(11-20)-oriented TaTiC2 surface in R-3m, film thickness 6.2 Å; SevenNet-l3i5 (machine-learned potential); surface energy γ: 2.91 J/m²
(11-20)-oriented Ga2NAs surface in R3m, film thickness 7.3 Å; MACE-MPA-0 (machine-learned potential); surface energy γ: 0.31 J/m²
Cs2TiCl4Br2 in Imm2, (110) surface, 18.0 Å film; PBEsol; surface energy γ: 0.07 J/m²
(11-20)-oriented AlLiS2 surface in P3m1, film thickness 7.5 Å; PBEsol; surface energy γ: 0.33 J/m²
(010)-oriented W2VCN2 surface in Amm2, film thickness 5.7 Å; r2SCAN+rVV10 (remark: doubtful: it includes the strain energy of another functional's geometry); surface energy γ: 3.30 J/m²
(010)-oriented AlTa surface in Cmmm, film thickness 6.3 Å; PBE; surface energy γ: 2.01 J/m²
(11-20)-oriented ordered Cd0.5Hg0.5S0.5Te0.5 surface in P3m1, film thickness 4.4 Å; PBE (remark: doubtful: it includes the strain energy of another functional's geometry); surface energy γ: 0.08 J/m²
(0001)-oriented In3Ni2 surface in P-3m1, film thickness 21.5 Å; PET-OMAD-S (machine-learned potential); surface energy γ: 1.19 J/m²
(100)-oriented CuBiSeO surface in P4/nmm, film thickness 7.9 Å; PBE+D3 (remark: doubtful: it includes the strain energy of another functional's geometry); surface energy γ: 0.73 J/m²
(010)-oriented AlGa2N3 surface in Imm2, film thickness 18.9 Å; PET-OMat-S (machine-learned potential); surface energy γ: 1.74 J/m²
(11-20)-oriented ordered CaCl1.5Br0.5 surface in P-6m2, film thickness 7.1 Å; PBEsol; surface energy γ: 0.13 J/m²
(0001)-oriented β-Ge3N4 surface, film thickness 6.2 Å; LDA (remark: doubtful: it includes the strain energy of another functional's geometry); surface energy γ: 2.23 J/m²